| Crystal | Space group | Case | Method | Remark | Result |
|---|---|---|---|---|---|
| YPtSn | F-43m | - | DFT (r2SCAN) | - | density of states within about 0.2 eV of the Fermi level 0.962 states/eV per atom; mean Fermi velocity 3.359 10⁵ m/s |
| B19 TiPt | - | - | WC | - | density of states within about 0.2 eV of the Fermi level 1.013 states/eV per atom; mean Fermi velocity 3.384 10⁵ m/s |
| InSe | - | free-standing 2D crystal, uniaxial ΔL/L0 = -1.2% along the in-plane direction orthogonal to a shortest lattice vector | DFT (PBE) | - | electron affinity 4.45 eV |
| InGaAl2O6 | R3 | ε_biax = -1.2% in the (0001) plane | DFT (PBEsol) | - | volume 9.6 Å³ per atom |
| CdSb2 | P21/m | - | DFT (PBEsol) | - | volume 27.4 Å³ per atom |
| Ge2SiN4 | P21/m | ε_biax = +1.5% in the (001) plane | PBE0@PBE | - | calculated band gap 4.92 eV |
| TiTaW2N4 | P3m1 | external pressure of 3 GPa | DFT (PBE) | - | change in volume -1.223 % |
| Fe3Co2Mn | P4/mmm | - | DFT (PBEsol) | doubtful | spin polarisation near the Fermi level 13.10 % |